Computed values

* α-quartz O2Si, C-on-Si substitution complexed with interstitial H, charge -1, C1 symmetry, local vibrational mode: the 4th highest of 6, in a phonon gap: DFT (r2SCAN) (remark: its lab check passed, but had no case like this) vibrational frequency in the harmonic approximation 1016 cm-1, harmonic frequency with ¹³C substituted for ¹²C at the defect C atom 1005 cm-1
* diamond cubic Si, Al at a substitutional site complexed with interstitial O, charge -1, C1 but nearly Cs symmetry, local vibrational mode: the highest of 2, an asymmetric Si-O-Al stretch: PBEsol at r²SCAN's lattice harmonic frequency calculated in the 64-atom host supercell with one k-point 1024 cm-1
* β-Si3N4(0001) (NH2: 6.0 nm⁻², NH: 6.0 nm⁻²), band of the Si-N stretch of NH2 bonded to Si (mixed with the motion of the slab's own bonds; 2 modes per cell) at the reacting site before the step N-H* + HfCp(NMe2)3 → N-Hf(C5H5)(NMe2)2* + HNMe2, lateral cell size 1.5 nm²: rev-vdW-DF2 (remark: such values missed their lab check in r2SCAN+rVV10) harmonic band position averaged over modes with intensities as weights 810 cm-1